crystal & system & functional & remark & E_seg(9→2), negative = favourable [eV] & E_seg(9→3), site below a dimer row, negative = favourable [eV] & ΔE_seg (L9 → L4, sub-dimer-row site), <0 favourable [eV] \\
\hline
adsorbate-free Si(001)-(2×1) strained biaxially by −1.5% in the surface plane & neutral Al atom on Si's site, periodic surface cell, 2.29 nm² & r2SCAN+rVV10 & this method missed its lab check; includes a rearrangement of the surface; may include the trapping of the dopant's carrier & -0.74 & -0.86 & -0.33 \\